- ordered InTe₀.₅S₀.₅ in Pmn2₁: HSE06 hybrid DFT computed direct gap E_g,dir 1.709 eV, hole effective mass (harmonic mean over directions) 0.436 mₑ